Calculations on a (112̄0) slab of SrAl (about 9 Å thick, with In for the outermost Al) with BEEF-vdW yield an electron work function of 3.5 eV.
Calculations on the (100) facet of Cr₃Pd₇ [C2/m] (13.5 Å film) with r²SCAN+rVV10 (remark: not the ground state) yield an electron work function of 4.3 eV.
With r²SCAN+rVV10, we obtain for the (0001) facet of Pd₃Te₂ [R32] (5.3 Å film) an electron work function of 4.6 eV.
With GGA-PBEsol, we obtain for the (110) surface of BaAu2InSn [P4/nmm] (9.8 Å film) an electron work function of 3.7 eV.
Calculations on the (112̄0) facet of Ag₄Cu₃Al [R3m] (5.6 Å film) with DFT-LDA yield an electron work function of 4.3 eV.
Calculations on the (010) facet of SrLaO₄ [Cm] (6.1 Å film) with r²SCAN+D3(BJ)-ATM yield an electron work function of 4.4 eV.
With r²SCAN+SOC, we obtain for the (110) surface of Ca3Ag2Zn [P4/mmm] (10.2 Å film) an electron work function of 2.9 eV.
Calculations on the (010) surface of MnRhP [Pnma] (7.2 Å film) with GGA-PBEsol yield an electron work function of 4.6 eV.